With DFT-PBE, we obtain for the (110) surface of SnSiO4 [I41/amd] (4.6 Å film) a surface energy σ of 0.94 J/m2.
Calculations on Ga substituting for Ge (GaGe) in ordered PtGe0.5Si0.5 [Pmn21] (25% Ga) with DFT-PBEsol yield a density of states within about 0.4 eV of the Fermi energy of 0.234 states/eV per atom.
With DFT (r2SCAN), we obtain for a neutral B vacancy in α-MoB2 [P6/mmm] (24-atom cell) a density of states within about 0.4 eV of the Fermi energy of 0.435 states/eV per atom.
With BLYP, we obtain for Ti4Ge2Ni5Si [C2] a density of states within about 0.4 eV of the Fermi energy of 0.811 states/eV per atom.
With DFT-PBEsol, we obtain for N substituting for O (N_O) (site 1 of 6) in NbV3O8 [Pmm2] (6.25% N) a unit cell dimension a of 3.866 angstrom, a unit cell dimension b of 5.987 angstrom, a unit-cell parameter c of 8.502 angstrom, an avg. dopant–NN distance (3 neighbors) of 1.867 angstrom and an atomic volume change ΔΩ/Ω0 of -0.881 %.
Calculations on a (100)-oriented surface of titanium orthosilicate [Cmmm] (12.5 Å film) with MACE-MPA-0 (machine-learned potential) yield a surface energy σ of 0.56 J/m2.
Calculations on ZrW3Te8 [Pm] with PET-OMat-S (machine-learned potential) (remark: doubtful: it includes the strain energy of another functional's geometry) yield a formation energy of -0.20 eV/atom.
With PET-OMat-S (machine-learned potential), we obtain for ordered In0.5Ga0.5Bi [P-4m2] an atomic volume of 29.1 Å³/atom.
With DFT (r2SCAN), we obtain for a neutral Si-site vacancy (VSi) in stishovite (silica) (48-atom cell, Si-rich) (remark: doubtful) a formation enthalpy of 15.41 eV.
Calculations on TiW2VO8 [Cm] with PET-OMat-S (machine-learned potential) yield a compression modulus of 159 GPa.
With DFT-PBEsol, we obtain for CsTiICl2 [P4/mmm] a magnetic moment of 0.40 μB/atom.
With DFT-PBEsol, we obtain for Li4AlGa3C4 [P-43m] (remark: doubtful) an atomic volume of 9.9 Å³/atom.
Calculations on a 2D form of NbW2S6 [Cm] (1 layer) with PBE+D3(BJ) yield a cleaving energy of 0.60 J/m2.
Calculations on a neutral Pd-site vacancy (VPd) in pyrite-type palladium diarsenide (24-atom cell, As-rich) with PET-OMat-S (machine-learned potential) yield a formation enthalpy of 2.33 eV.
With DFT (r2SCAN), we obtain for a neutral Zr-site vacancy (VZr) in ZrTi2N3 [I4/mmm] (30-atom cell) a density of states within about 0.4 eV of the Fermi energy of 0.330 states/eV per atom.
Calculations on chalcopyrite zinc germanium phosphide with DFT-PBEsol yield a computed E_gap of 1.02 eV. In the lab, it shows a band gap of 2.2 eV.